r2SCAN+rVV10 predicts that thallium copper protactinium selenide (TlCuPaSe4) (space group P21/m, no. 11) has a 5f orbital population per Pa atom (occupied states) of 1.7, an EF-referenced center of mass of the occupied Pa 5f partial DOS of -1.80 eV, a 4p orbital population per Se atom (occupied states) of 4.3 and an EF-referenced center of mass of the occupied Se 4p partial DOS of -3.17 eV.

r2SCAN+rVV10 gives Tl3YbSe3 (space group P21/m) a 4p orbital population per Se atom (occupied states) of 4.5 and an EF-referenced center of mass of the occupied Se 4p partial DOS of -1.82 eV.

r2SCAN predicts that yttrium rhodium indium boride (Y2Rh5InB2) (space group P4/mbm, no. 127) has a 4d orbital population per Y atom (occupied states) of 2.0, an EF-referenced center of mass of the occupied Y 4d partial DOS of -3.10 eV, a 4d orbital population per Rh atom (occupied states) of 8.3, an EF-referenced center of mass of the occupied Rh 4d partial DOS of -2.87 eV, a 5s orbital population per In atom (occupied states) of 1.0 and an EF-referenced center of mass of the occupied In 5s partial DOS of -6.50 eV.

r2SCAN+rVV10 gives Cs4PbO4 (space group P21/c) a 5p orbital population per Cs atom (occupied states) of 5.9, a centroid of the occupied Cs 5p PDOS (E_VBM = 0) of -7.45 eV, a 6s orbital population per Pb atom (occupied states) of 1.2, a centroid of the occupied Pb 6s PDOS (E_VBM = 0) of -7.12 eV, a 6p orbital population per Pb atom (occupied states) of 1.1 and a centroid of the occupied Pb 6p PDOS (E_VBM = 0) of -1.84 eV.

r2SCAN gives lithium zinc fluoride (LiZn5F12) (space group Cmmm, no. 65) a 3d orbital population per Zn atom (occupied states) of 9.9, an EF-referenced center of mass of the occupied Zn 3d partial DOS of -3.38 eV, a 2p orbital population per F atom (occupied states) of 5.7 and an EF-referenced center of mass of the occupied F 2p partial DOS of -2.61 eV.

r2SCAN predicts that intermetallic Fe2RuIr9 (space group P4/mmm, no. 123) has a 3d orbital population per Fe atom (occupied states) of 6.5, an EF-referenced center of mass of the occupied Fe 3d partial DOS of -3.58 eV, a 4d orbital population per Ru atom (occupied states) of 7.2, an EF-referenced center of mass of the occupied Ru 4d partial DOS of -3.54 eV, a 5d orbital population per Ir atom (occupied states) of 7.9 and an EF-referenced center of mass of the occupied Ir 5d partial DOS of -3.65 eV.

r2SCAN predicts that intermetallic LaAg5Ga2 (space group Immm, no. 71) has a 5d orbital population per La atom (occupied states) of 2.1, an EF-referenced center of mass of the occupied La 5d partial DOS of -2.11 eV, a 4f orbital population per La atom (occupied states) of 0.1, an EF-referenced center of mass of the occupied La 4f partial DOS of -1.56 eV, a 4d orbital population per Ag atom (occupied states) of 9.8 and an EF-referenced center of mass of the occupied Ag 4d partial DOS of -4.97 eV.

r2SCAN gives vanadium tungsten germanide (V12WGe3) (space group Pmmm, no. 47) a 3d orbital population per V atom (occupied states) of 4.0, an EF-referenced center of mass of the occupied V 3d partial DOS of -1.55 eV, a 5d orbital population per W atom (occupied states) of 5.1, an EF-referenced center of mass of the occupied W 5d partial DOS of -2.43 eV, a 4s orbital population per Ge atom (occupied states) of 1.3 and an EF-referenced center of mass of the occupied Ge 4s partial DOS of -9.64 eV.